Computed values

ordered GaSe0.25S0.75 [P3m1] by PBE+D3(BJ) → atomic volume 22.2 Å^3/atom